Simulation summary

Y3TiGa12 in P4/mmm, neutral N interstitial, 32-atom cell, from the pure elements; r2SCAN+D3(BJ); formation energy: 0.52 eV